First-principles data

According to ωB97M-V//ωB97X-D3(BJ), gaseous HfMeF (name: fluoro(methyl)hafnium) (remark: the spin-orbit correction may lower a closed shell slightly too much) has a contribution of hafnium 6s atomic orbitals to the molecular orbital that loses an electron on vertical ionization of 60 %, a contribution of hafnium 5d atomic orbitals to the molecular orbital that loses an electron on vertical ionization of 30 %, a residual weight of the vertically ionized orbital after projecting out the occupied free-atom shells of 7 % and a r_rms (ionized orbital, vertical ionization) of 1.8 Å. According to r2SCAN+rVV10, wurtzite-type GaN with scandium substituted on 66.7% of the cation sites (stress-free, Sc32Ga16N48 SQS supercell, one configuration) has a Bader charge of Sc (average) of 1.89 e, a Bader charge of Ga (average) of 1.63 e and a Bader charge of N (average) of -1.80 e. At the CCSD(T)//ωB97X-D3(BJ) level, the unimolecular decomposition of PHF2(g) to PHF(g) and F(g) (remark: not checked against measurements) shows a bond dissociation energy at 0 K of 5.19 eV. According to LAK + Boltzmann transport with a constant mean free path, cubic RbTe2O6 in Fd-3m (DFT-r2SCAN optimised crystal structure) (remark: the same calculation in r2SCAN missed its lab check; its Fermi surface is small, so slight doping could change this greatly; the mean Hall coefficient's sign depends on the scattering that is assumed) has an ordinary R_H (295 K, B → 0) of 48.0 ×10⁻¹⁰ m³/C. At the r2SCAN+rVV10 level, polar orthorhombic (Pca21) HfO2 with Yb on 12.5% of the cation sites and compensating vacancies on 3.12% of the O sites (σ = 0, Hf28Yb4O62 SQS (one configuration), homogeneous P reversal through P4_2/nmc) shows an average relative displacement of anions and cations on polarization reversal of 0.426 Å and an effective charge of an anion over its travel of -1.99 e. At the RPBE-D3//r2SCAN+rVV10 level, W(CO)6 on unpassivated Cu2O(111) (adsorbed as the whole molecule, 0.81 per square nanometre) (remark: not checked against measurements; the surface is metastable, as it has a lower form; a bond of the surface opens) shows an adsorption energy E_ads (negative = exothermic) of -0.83 eV. At the scalar-relativistic PBE0 level, an isolated system of one neutral nitrogen atom and one neutral krypton atom (pair energy minus the sum of the isolated-atom energies, lowest state found) (remark: not checked against measurements) shows a V(r = 0.9 Å) of 74.34 eV, a V(r = 1 Å) of 44.95 eV, a V(r = 1.1 Å) of 27.37 eV, a V(r = 1.2 Å) of 16.94 eV, a V(r = 1.3 Å) of 10.77 eV and a V(r = 1.4 Å) of 7.137 eV. According to rev-vdW-DF2//r2SCAN+rVV10, the reaction Zn* + 2 F* + CH3OH(g) → Zn vacancy + ZnF(OCH3)(g) + HF(g) at a top Zn atom (originally bonded to 5 F) on (110) facet of ZnF2 (1.65 nm² surface cell) (remark: r2SCAN+rVV10 missed its lab check on which materials etch) has an overall ΔE per removed atom of 3.42 eV.